Simulation summary

[SCAN] K₄Li₄SeSTe₂ (space group No. 107) (remark: doubtful: it includes the strain energy of another functional's geometry): energy relative to the composition-weighted average of K₂Li₂SeTe and K₂Li₂STe in their P4mm forms = 0.060 meV/atom